Relaxed structures from a DFT study of Au on Ga's site at the As core of the Lomer edge dislocation in GaAs (F-43m)

They can include metastable forms and reference structures, such as a clean host or a free molecule. Learned potentials proposed many of the starting structures, and made any amorphous part.

The defect in the dipole's cell (As280AuGa279, charge -2), relaxed in r2SCAN:
560
Lattice="19.9079 -20.1493 -2.0116 19.9108 20.1493 1.9971 0 0 16.0337" pbc="T T T"
Ga 19.938 -17.999 -0.008
As 22.042 -16.565 -0.008
As 18.068 -16.507 -0.005
Ga 24.434 -12.284 -0.01
Ga 20.444 -12.247 -0.008
Ga 16.546 -12.134 -0.002
Ga 12.66 -11.981 0.016
As 26.514 -10.887 -0.01
As 18.539 -10.75 -0.009
As 22.459 -10.812 -0.009
As 10.616 -10.7 0.002
As 14.657 -10.653 -0.028
Ga 8.632 -6.688 0
Ga 12.599 -6.687 -0.002
Ga 16.503 -6.563 -0.005
Ga 20.373 -6.475 -0.008
Ga 24.384 -6.469 -0.008
Ga 28.472 -6.38 -0.01
Ga 32.579 -6.38 -0.011
As 10.615 -5.37 -0.003
As 6.728 -5.229 -0.003
As 14.503 -5.229 -0.005
As 18.36 -5.035 -0.007
As 22.324 -5.028 -0.008
As 26.361 -4.978 -0.007
As 34.69 -4.978 -0.009
As 30.525 -4.86 -0.009
Ga 9.398 -1.242 -0.004
Ga 11.833 -1.242 -0.003
Ga 5.548 -0.826 -0.002
Ga 15.683 -0.825 -0.007
Ga 1.53 -0.741 -0.001
Ga 19.702 -0.741 -0.008
Ga 23.744 -0.695 -0.009
Ga 37.307 -0.695 -0.015
Ga 27.839 -0.637 -0.026
Ga 33.212 -0.636 -0.03
As 19.546 -19.401 1.997
Ga 18.319 -15.088 1.996
Ga 22.273 -15.141 1.996
As 20.356 -13.668 1.996
As 24.359 -13.737 1.995
As 16.521 -13.515 1.998
Ga 10.616 -9.358 2
Ga 18.532 -9.36 1.998
Ga 22.457 -9.366 1.996
Ga 26.503 -9.395 1.994
Ga 14.633 -9.343 1.998
As 8.607 -8.03 2.001
As 12.624 -8.029 1.999
As 16.581 -7.93 1.998
As 20.475 -7.898 1.997
As 24.468 -7.931 1.996
As 28.513 -7.879 1.994
Ga 10.616 -4.037 2
Ga 6.843 -3.869 2.001
Ga 14.389 -3.869 1.999
Ga 18.168 -3.623 1.997
Ga 22.142 -3.593 1.996
Ga 26.236 -3.514 1.997
Ga 34.815 -3.514 1.994
Ga 30.526 -3.354 1.993
As 8.791 -2.516 2
As 12.44 -2.517 2
As 5.119 -2.217 2.003
As 16.112 -2.217 1.998
As 20.056 -2.146 1.997
As 24.068 -2.116 1.997
As 36.982 -2.116 1.991
As 28.233 -2.018 1.999
As 32.818 -2.018 1.996
Ga 8.18 1.907 2.001
Ga 13.052 1.907 1.998
Ga 4.048 2.097 2.003
Ga 17.184 2.097 1.996
Ga 21.202 2.15 1.996
Ga 25.152 2.219 1.995
Ga 35.9 2.219 1.989
Ga 28.827 2.708 1.959
Ga 32.225 2.706 1.96
As 10.616 3.103 2
As 6.239 3.465 2.002
As 14.993 3.465 1.999
As 19.098 3.584 1.999
As 23.072 3.642 1.999
As 26.785 3.94 2.004
As 34.266 3.941 2.001
As 30.527 4.293 1.974
Ga 8.601 7.715 2.001
Ga 12.633 7.715 2
Ga 16.708 7.864 1.999
Ga 20.699 7.902 1.997
Ga 24.596 8.014 1.999
Ga 28.487 8.163 2.019
As 10.617 9.238 2.001
As 14.628 9.262 2
As 18.684 9.337 1.998
As 22.603 9.399 1.994
As 26.488 9.491 1.975
Ga 24.639 13.586 1.996
Ga 16.759 13.68 2
Ga 20.769 13.674 1.997
As 18.818 15.122 1.998
As 22.781 15.114 1.997
Ga 19.938 -17.998 4.001
As 22.042 -16.565 3.999
As 18.067 -16.506 3.997
Ga 24.434 -12.284 4
Ga 20.444 -12.247 4.001
Ga 16.545 -12.135 3.999
Ga 12.656 -11.983 3.979
As 26.514 -10.886 3.999
As 18.538 -10.75 4.004
As 22.459 -10.811 4
As 10.614 -10.7 3.998
As 14.654 -10.655 4.023
Ga 8.632 -6.687 4.003
Ga 12.599 -6.687 4
Ga 16.503 -6.563 4.002
Ga 20.373 -6.474 4.001
Ga 24.385 -6.468 3.999
Ga 28.474 -6.377 3.998
Ga 32.577 -6.377 3.997
As 10.615 -5.369 4.003
As 6.727 -5.228 4.005
As 14.503 -5.229 4.003
As 18.36 -5.034 4.001
As 22.324 -5.027 4
As 26.362 -4.976 3.998
As 34.689 -4.976 3.996
As 30.525 -4.855 3.997
Ga 9.398 -1.242 4.003
Ga 11.833 -1.242 4.004
Ga 5.548 -0.825 4.007
Ga 15.683 -0.824 4.002
Ga 1.529 -0.739 4.008
Ga 19.703 -0.739 4.001
Ga 23.746 -0.69 4
Ga 37.305 -0.689 3.995
Ga 27.856 -0.585 4
Ga 33.196 -0.584 3.996
As 7.748 0.526 4.006
As 13.483 0.526 4.003
As 3.673 0.693 4.008
As 17.558 0.693 4.001
As 21.594 0.748 4
As 25.635 0.822 4
As 35.417 0.824 3.994
As 29.284 1.391 3.996
As 31.766 1.39 3.996
Ga 10.617 4.629 4.005
Ga 6.408 4.908 4.006
Ga 14.825 4.908 4.003
Ga 18.87 5.009 4.002
Ga 22.824 5.06 4.001
Ga 26.658 5.34 3.999
Ga 34.394 5.342 3.995
Au 30.531 5.658 4
As 8.586 6.21 4.005
As 12.648 6.21 4.004
As 16.782 6.411 4.003
As 20.787 6.48 4.002
As 24.621 6.635 3.999
As 28.437 6.871 4
As 32.618 6.878 3.994
Ga 10.617 10.745 4.005
Ga 14.639 10.754 4.004
Ga 18.685 10.782 4.003
Ga 22.61 10.79 4
Ga 26.509 10.805 3.999
As 16.675 12.218 4.004
As 24.561 12.219 4
As 12.629 12.27 4.005
As 20.667 12.25 4.002
Ga 22.974 16.526 4.001
Ga 19.001 16.556 4.002
As 21.086 18.003 4.001
As 19.545 -19.403 6.004
Ga 18.279 -15.092 6.001
Ga 22.251 -15.141 6.003
As 20.324 -13.672 6.004
As 24.345 -13.74 6.003
As 16.468 -13.517 6.004
Ga 10.616 -9.353 5.99
Ga 18.534 -9.358 6.007
Ga 22.458 -9.366 6.004
Ga 26.503 -9.395 6.002
Ga 14.644 -9.316 6.015
As 8.608 -8.023 6.01
As 12.622 -8.022 6.008
As 16.593 -7.916 6.015
As 20.476 -7.897 6.006
As 24.468 -7.931 6.003
As 28.513 -7.879 6.001
Ga 10.615 -4.035 6.006
Ga 6.843 -3.867 6.008
Ga 14.389 -3.867 6.007
Ga 18.168 -3.623 6.005
Ga 22.142 -3.593 6.004
Ga 26.236 -3.514 6
Ga 34.815 -3.514 5.998
Ga 30.527 -3.355 6.002
As 8.791 -2.515 6.008
As 12.44 -2.516 6.008
As 5.118 -2.217 6.011
As 16.113 -2.216 6.006
As 20.056 -2.146 6.005
As 24.068 -2.116 6.003
As 36.982 -2.116 5.998
As 28.233 -2.019 5.999
As 32.818 -2.018 5.996
Ga 8.18 1.907 6.01
Ga 13.052 1.907 6.007
Ga 4.048 2.097 6.012
Ga 17.184 2.097 6.006
Ga 21.202 2.15 6.005
Ga 25.152 2.218 6.005
Ga 35.898 2.22 5.999
Ga 28.824 2.704 6.035
Ga 32.224 2.707 6.032
As 10.616 3.102 6.008
As 6.239 3.465 6.01
As 14.993 3.464 6.007
As 19.098 3.584 6.005
As 23.073 3.641 6.002
As 26.784 3.94 5.994
As 34.265 3.942 5.99
As 30.522 4.291 6.023
Ga 8.601 7.715 6.01
Ga 12.632 7.715 6.008
Ga 16.707 7.865 6.008
Ga 20.698 7.902 6.006
Ga 24.595 8.014 6
Ga 28.484 8.165 5.979
As 10.617 9.239 6.009
As 14.627 9.263 6.008
As 18.682 9.337 6.008
As 22.602 9.399 6.007
As 26.486 9.493 6.024
Ga 24.639 13.586 6.003
Ga 16.758 13.681 6.008
Ga 20.768 13.675 6.006
As 18.818 15.122 6.006
As 22.781 15.114 6.005
Ga 19.936 -18.001 8.009
As 22.037 -16.566 8.008
As 18.061 -16.511 8.007
Ga 20.434 -12.251 8.008
Ga 24.428 -12.286 8.007
Ga 16.537 -12.143 8.007
Ga 12.629 -11.988 7.996
As 26.51 -10.889 8.005
As 18.528 -10.754 8.01
As 22.451 -10.815 8.007
As 10.615 -10.675 8.01
As 14.635 -10.675 8.009
Ga 8.635 -6.681 8.011
Ga 12.596 -6.681 8.009
Ga 16.506 -6.554 8.017
Ga 20.373 -6.473 8.01
Ga 24.384 -6.469 8.006
Ga 28.472 -6.38 8.005
Ga 32.579 -6.38 8.005
As 10.615 -5.362 8.014
As 6.728 -5.226 8.014
As 14.503 -5.226 8.012
As 18.363 -5.029 8.013
As 22.324 -5.027 8.009
As 26.361 -4.977 8.004
As 34.689 -4.977 8.002
As 30.525 -4.86 8.004
Ga 9.398 -1.24 8.011
Ga 11.833 -1.241 8.012
Ga 5.548 -0.825 8.015
Ga 15.682 -0.824 8.01
Ga 1.529 -0.739 8.016
Ga 19.703 -0.739 8.009
Ga 23.745 -0.695 8.009
Ga 37.306 -0.694 8.003
Ga 27.84 -0.637 8.025
Ga 33.212 -0.635 8.021
As 7.748 0.526 8.014
As 13.483 0.526 8.011
As 3.673 0.693 8.016
As 17.558 0.693 8.009
As 21.595 0.746 8.008
As 25.638 0.813 8.008
As 35.414 0.815 8.001
As 29.283 1.317 8.026
As 31.768 1.319 8.023
Ga 10.616 4.628 8.013
Ga 6.4 4.908 8.014
Ga 14.833 4.907 8.011
Ga 18.89 5.008 8.009
Ga 22.862 5.056 8.006
Ga 26.697 5.31 7.996
Ga 34.355 5.31 7.993
Ga 30.525 5.526 8.013
As 8.581 6.209 8.013
As 12.652 6.209 8.012
As 16.796 6.409 8.011
As 20.817 6.476 8.009
As 24.673 6.633 8.005
As 28.533 6.836 7.996
As 32.517 6.836 7.993
Ga 10.617 10.745 8.013
Ga 14.639 10.754 8.012
Ga 18.684 10.783 8.012
Ga 22.608 10.792 8.01
Ga 26.499 10.832 8.016
As 16.674 12.219 8.012
As 24.549 12.233 8.017
As 12.629 12.271 8.012
As 20.665 12.252 8.011
Ga 22.975 16.526 8.009
Ga 19.001 16.556 8.01
As 21.086 18.003 8.009
As 19.544 -19.402 10.015
Ga 18.277 -15.096 10.013
Ga 22.249 -15.142 10.013
As 20.321 -13.674 10.013
As 24.342 -13.74 10.011
As 16.465 -13.518 10.015
Ga 18.528 -9.361 10.014
Ga 22.453 -9.369 10.01
Ga 26.5 -9.399 10.009
Ga 10.615 -9.342 10.017
Ga 14.625 -9.337 10.014
As 8.608 -8.018 10.018
As 12.622 -8.018 10.016
As 16.578 -7.931 10.014
As 20.471 -7.9 10.012
As 24.464 -7.935 10.008
As 28.511 -7.884 10.007
Ga 10.615 -4.031 10.017
Ga 6.845 -3.865 10.018
Ga 14.387 -3.866 10.016
Ga 18.17 -3.615 10.013
Ga 22.139 -3.595 10.013
Ga 26.224 -3.532 10.017
Ga 34.826 -3.532 10.015
Ga 30.526 -3.376 10.017
As 8.791 -2.511 10.017
As 12.44 -2.513 10.017
As 5.119 -2.216 10.02
As 16.112 -2.215 10.015
As 20.058 -2.142 10.014
As 24.066 -2.121 10.013
As 28.225 -2.051 10.021
As 32.825 -2.05 10.017
As 36.984 -2.12 10.007
Ga 8.178 1.906 10.019
Ga 13.054 1.906 10.016
Ga 4.045 2.097 10.02
Ga 17.187 2.097 10.014
Ga 21.205 2.148 10.013
Ga 25.147 2.205 10.01
Ga 35.905 2.206 10.004
Ga 28.8 2.67 10.013
Ga 32.251 2.67 10.011
As 10.616 3.103 10.017
As 6.236 3.465 10.018
As 14.996 3.464 10.015
As 19.104 3.583 10.014
As 23.079 3.638 10.012
As 26.781 3.934 10.007
As 34.27 3.934 10.004
As 30.526 4.273 10.035
Ga 8.599 7.714 10.017
Ga 12.634 7.714 10.016
Ga 16.713 7.863 10.015
Ga 20.708 7.898 10.013
Ga 24.604 8.006 10.009
Ga 28.512 8.161 9.996
As 10.617 9.237 10.016
As 14.631 9.26 10.015
As 18.69 9.333 10.014
As 22.613 9.396 10.013
As 26.506 9.474 10.011
Ga 24.636 13.595 10.019
Ga 16.759 13.68 10.015
Ga 20.768 13.676 10.015
As 18.818 15.123 10.015
As 22.778 15.12 10.017
Ga 19.936 -18 12.019
As 22.037 -16.566 12.017
As 18.061 -16.51 12.02
Ga 24.429 -12.285 12.015
Ga 20.434 -12.25 12.018
Ga 16.537 -12.143 12.022
Ga 12.63 -11.988 12.034
As 26.51 -10.888 12.015
As 18.528 -10.754 12.018
As 22.451 -10.814 12.016
As 10.615 -10.675 12.024
As 14.635 -10.674 12.019
Ga 8.635 -6.682 12.024
Ga 12.596 -6.681 12.023
Ga 16.506 -6.555 12.012
Ga 20.372 -6.475 12.016
Ga 24.378 -6.479 12.015
Ga 28.469 -6.39 12.014
Ga 32.582 -6.391 12.013
As 10.615 -5.362 12.02
As 6.728 -5.226 12.021
As 14.503 -5.226 12.02
As 18.363 -5.029 12.013
As 22.323 -5.03 12.016
As 26.354 -4.994 12.015
As 34.696 -4.995 12.012
As 30.525 -4.878 12.014
Ga 9.398 -1.24 12.023
Ga 11.833 -1.241 12.023
Ga 5.548 -0.825 12.024
Ga 15.683 -0.824 12.019
Ga 1.529 -0.739 12.026
Ga 19.703 -0.739 12.019
Ga 23.742 -0.698 12.017
Ga 37.309 -0.698 12.012
Ga 27.832 -0.633 12.016
Ga 33.219 -0.633 12.013
As 7.747 0.526 12.024
As 13.483 0.527 12.02
As 3.672 0.693 12.025
As 17.559 0.693 12.018
As 21.596 0.747 12.018
As 25.634 0.814 12.017
As 35.418 0.815 12.011
As 29.283 1.331 12.015
As 31.768 1.331 12.013
Ga 10.617 4.629 12.021
Ga 6.398 4.908 12.023
Ga 14.835 4.907 12.02
Ga 18.893 5.007 12.019
Ga 22.864 5.053 12.018
Ga 26.694 5.302 12.016
Ga 34.357 5.302 12.013
Ga 30.526 5.577 12.015
As 8.58 6.209 12.022
As 12.652 6.209 12.021
As 16.798 6.409 12.02
As 20.82 6.475 12.018
As 24.675 6.631 12.016
As 28.519 6.846 12.016
As 32.533 6.847 12.012
Ga 10.617 10.742 12.02
Ga 14.642 10.751 12.019
Ga 18.689 10.779 12.018
Ga 22.614 10.789 12.017
Ga 26.517 10.811 12.016
As 16.678 12.214 12.017
As 20.67 12.249 12.018
As 24.564 12.218 12.016
As 12.631 12.265 12.018
Ga 22.973 16.533 12.018
Ga 19.003 16.555 12.019
As 21.084 18.006 12.018
As 19.546 -19.404 14.022
Ga 18.28 -15.092 14.025
Ga 22.252 -15.141 14.022
As 20.325 -13.672 14.022
As 24.345 -13.739 14.02
As 16.468 -13.516 14.026
Ga 10.616 -9.353 14.044
Ga 18.534 -9.358 14.022
Ga 22.457 -9.368 14.021
Ga 26.502 -9.398 14.02
Ga 14.644 -9.315 14.014
As 8.608 -8.023 14.026
As 12.623 -8.022 14.024
As 16.593 -7.915 14.014
As 20.476 -7.898 14.02
As 24.466 -7.933 14.022
As 28.512 -7.883 14.021
Ga 10.615 -4.036 14.028
Ga 6.844 -3.868 14.027
Ga 14.388 -3.868 14.025
Ga 18.166 -3.624 14.022
Ga 22.138 -3.597 14.02
Ga 26.224 -3.532 14.014
Ga 34.827 -3.533 14.011
Ga 30.526 -3.377 14.011
As 8.791 -2.515 14.026
As 12.44 -2.517 14.026
As 5.119 -2.217 14.028
As 16.112 -2.217 14.023
As 20.055 -2.148 14.022
As 24.065 -2.121 14.021
As 28.225 -2.051 14.011
As 32.826 -2.051 14.008
As 36.985 -2.122 14.015
Ga 8.178 1.907 14.028
Ga 13.054 1.907 14.025
Ga 4.045 2.097 14.029
Ga 17.187 2.097 14.023
Ga 21.205 2.149 14.023
Ga 25.147 2.205 14.024
Ga 35.905 2.206 14.018
Ga 28.801 2.67 14.016
Ga 32.251 2.669 14.015
As 10.616 3.103 14.026
As 6.236 3.465 14.027
As 14.996 3.465 14.024
As 19.104 3.583 14.023
As 23.079 3.638 14.024
As 26.781 3.934 14.024
As 34.27 3.934 14.021
As 30.526 4.273 13.995
Ga 8.599 7.715 14.026
Ga 12.634 7.715 14.025
Ga 16.713 7.863 14.024
Ga 20.708 7.899 14.022
Ga 24.604 8.006 14.023
Ga 28.512 8.161 14.035
As 10.617 9.238 14.025
As 14.631 9.261 14.024
As 18.69 9.335 14.023
As 22.613 9.396 14.02
As 26.506 9.474 14.021
Ga 24.637 13.593 14.014
Ga 16.765 13.67 14.024
Ga 20.77 13.674 14.021
As 18.819 15.12 14.022
As 22.779 15.118 14.018
As 7.748 0.525 16.031
As 13.483 0.526 16.028
As 3.673 0.692 16.033
As 17.558 0.692 16.026
As 21.594 0.745 16.026
As 25.637 0.813 16.026
As 35.415 0.814 16.02
As 29.283 1.317 16.003
As 31.767 1.318 16.003
Ga 10.617 4.629 16.03
Ga 6.4 4.908 16.032
Ga 14.833 4.908 16.029
Ga 18.89 5.008 16.028
Ga 22.862 5.057 16.029
Ga 26.697 5.309 16.035
Ga 34.356 5.31 16.032
Ga 30.527 5.527 16.017
As 8.581 6.21 16.03
As 12.652 6.209 16.029
As 16.796 6.41 16.028
As 20.817 6.477 16.027
As 24.673 6.633 16.027
As 28.534 6.835 16.035
As 32.519 6.837 16.032
Ga 10.617 10.743 16.03
Ga 14.641 10.751 16.03
Ga 18.685 10.781 16.028
Ga 22.608 10.791 16.024
Ga 26.5 10.831 16.017
As 16.676 12.215 16.03
As 24.55 12.232 16.017
As 12.63 12.266 16.032
As 20.666 12.251 16.025
Ga 22.976 16.525 16.026
Ga 19.004 16.553 16.027
As 21.087 18.001 16.026
